DFT results

Within DFT (PBEsol), a (110) slab of monoclinic AgCoLa2 [P21/m] (10.3 Å film) is found to have a work function of 3.0 eV.
A Bi substitutional on Se in tetragonal In2Ba3O5Se [P4/mmm] (1 in 4) was studied in DFT (PBEsol) (remark: doubtful), where its net spin moment of the cell equals 0.259 μB and its largest spin moment on one atom equals 0.139 μB.
An O substitutional on S (next to 1 In, 1 Mg and 2 Sc) in orthorhombic InScMgS4 [Imma] (1 in 16) was studied in DD-RSH-CAM, where its theoretical widest gap near the Fermi level equals 2.181 eV and its theoretical gap between filled and empty levels equals 2.181 eV.
orthorhombic GaInAg2Mg4S8 [Amm2] was studied in r2SCAN meta-GGA, where its formation energy equals -1.1 eV/atom.
Within GFN1-xTB (tight binding), a neutral Se vacancy (site 4 of 4) in hexagonal Mo3NbSe8 [P-6m2] (36-atom cell) (remark: doubtful: it relaxed to a cell whose proportions differ from the given one's by over 8%) is found to have a density of states within about 0.4 eV of the Fermi level of 0.360 states/eV per atom.
A neutral Ca-on-Ga antisite defect in trigonal Ga2Au6Ca [P-31m] (27-atom cell) was studied in mTASK, where its density of states within about 0.4 eV of the Fermi level equals 0.302 states/eV per atom.
Within HSE06 hybrid DFT, S substituting for Te in AuSbTe [C2/c] (1 in 12) is found to have a theoretical widest gap near the Fermi level of 0.813 eV and a theoretical gap between filled and empty levels of 0.813 eV.
Within optPBE-vdW, a neutral In-on-Ir antisite defect (4-fold site) in tetragonal In2Ir2Sr [P4/nmm] (30-atom cell) is found to have a density of states within about 0.4 eV of the Fermi level of 0.481 states/eV per atom.
Within r2SCAN meta-GGA, a (11-20) slab of trigonal In2Zn2YLa [P-3m1] (4.6 Å film) is found to have a theoretical band gap of 0.0 eV.
Within DFT (PBEsol), orthorhombic Mo4W4Nb5Ta [Amm2] is found to have a density of states within about 0.4 eV of the Fermi level of 0.618 states/eV per atom, a shear modulus (Hill average) of 100.4 GPa, a Young's modulus (Hill average) of 265.5 GPa, a highest zone-centre vibration of the computed cell of 284.6 cm⁻¹, an energy of mixing from Ta3W2Mo2 and Nb3W2Mo2 in the Fmmm structure of 0.199 meV/atom and a Poisson's ratio (Hill average) of 0.322.
Within r2SCAN+rVV10, In substituting for Cu in triclinic CuWO4 [P-1] (1 in 4) (remark: not the ground state) is found to have a net spin moment of the cell of 2 μB and a largest spin moment on one atom of 0.547 μB.
Mn6Co6WGe5 [P-62m] (middle pair) was studied in BEEF-vdW (remark: doubtful: the cell, or its vacuum, may be too small for this result), where its net spin moment of the cell equals 27.66 μB.